SiO2(101) (α-cristobalite) with a trimethylsilyl (TMS) coverage of 2.4 nm⁻², bound through O, and an OH coverage of 2.4 nm⁻², etch step (*O)Si(CH3)3 + HF(g) + MeOH(g) → (*O)SiF(CH3)2 + CH3OH(g) + CH4(g) (HF replacing CH3, with MeOH as the proton's relay), periodic surface cell, 1.63 nm² in area
functional: transition-state theory on rev-vdW-DF2//r²SCAN+rVV10
remark: r2SCAN+rVV10 missed its lab check on barriers
log10 of the unimolecular rate constant in s⁻¹ at 25 °C, adsorbed state to transition state: -23.6
log10 of the unimolecular rate constant in s⁻¹ at 250 °C, adsorbed state to transition state: -8.4
log10 of the unimolecular rate constant in s⁻¹ at 600 °C, adsorbed state to transition state: -0.2